First-principles data

Calculations on AlB2N2Sb (Cm, no. 8) with rVV10 yield an average nearest-neighbor distance at the 2-coordinate Sb site of 2.254 Å.